Calculated properties

- p(2×2)-O on Ru(0001) at a quarter monolayer in hcp hollows, band of the antisymmetric Ru-O stretch of O bonded to three Ru and Ti (one mode per cell) at the reacting site after the step TiCl4 → TiCl3* + Cl*, 1.0 nm² cell: r2SCAN+rVV10 (remark: the product may have lower forms) average bond length for the stretching mode 2.165 angstrom, k∥ (Cartesian, interatomic, along the bond) 2.3 eV/Å²
- C diffusion along the coincidence interface of Cu(111) with N-terminated TiN(111), matched at 4:3 surface cells, rotated by 30°, TiN strained by -2.4% and -2.4%: RPBE (remark: the same calculation in r2SCAN missed its lab check; an idealized interface) relative stability of substitutional C (energy above the lowest-energy C state there) 0.00 eV, relative energy of interstitial C, referenced to the most stable C state there 0.18 eV
- H elimination from adsorbed cyclo[CH2CH2CH2CH2CH2] to adsorbed cyclo[CH2CH2CH2CH2CH] plus adsorbed H on the Al-terminated NiAl(100) surface: harmonic transition-state theory on rev-vdW-DF2 (remark: this method missed its lab check on barriers) lg(k_fwd/s⁻¹) at 200 °C 4.6, lg(k_fwd/s⁻¹) at 300 °C 5.8, lg(k_fwd/s⁻¹) at 400 °C 6.7, lg(k_rev/s⁻¹) at 300 °C, site-normalised, unit coverages 0.3, log10 of the reactive sticking probability at 300 °C -6.4
- WCl5 adsorbed at the hydroxylated (111) facet of bixbyite-structured In2O3 bearing 3.4 bridging OH groups per nm², coverage 0.56 per nm², intact: r2SCAN+rVV10 in VASP (remark: not checked against measurements; the gap nearly closes, so it's sensitive to the cell and method; a bond of the surface opens) Ead (negative values indicate attraction to the surface) -3.72 eV
- clean wurtzite ZnO(10-10) surface, reaction Sn(NMe2)4 → Sn(NMe2)3* + NMe2* (dissociative adsorption), 1.34 nm² cell: r2SCAN+rVV10 (remark: charge probably enters the slab's conduction band, so it's sensitive to the k-mesh and method) zero-point energy correction to the reaction energy from the separated reactants to the product -0.04 eV
- amorphous SiO_x network with stoichiometry x = 1.75 (represented by Si40O70), reaction Si-Si + HCl → Si-Cl + H-Si of one molecule with one Si-Si bond, at one 2.35 Å bond picked for a low transition state, with the attacked Si bonded to 3 O and 1 Si, and the leaving Si to 3 O and 1 Si at angles of 102°, 103° and 132° to the bond: PBE0-D3(BJ) on r2SCAN+rVV10 geometries (remark: the same calculation in r2SCAN+rVV10 missed its lab check on reaction energies; the glass is a bond-switching model) net reaction energy E_rxn (reference: molecule in vacuum and empty glass matrix, negative values favorable) 0.21 eV
- bond scission in SiBr2Cl* yielding SiBrCl* + Br* on Si-terminated HfSi(210) (axes chosen so that b < c < a): rev-vdW-DF2 (remark: not checked against measurements) ΔrE for separately adsorbed species -0.33 eV
- 4H-CSi (space group P63mc), N_i–As_Si, 4H polytype, charge 0, C1 symmetry, local vibrational mode: the 2nd highest of 2: PBEsol at r2SCAN's lattice (remark: may lie within the host's longitudinal optical band) harmonic wavenumber 963 cm^-1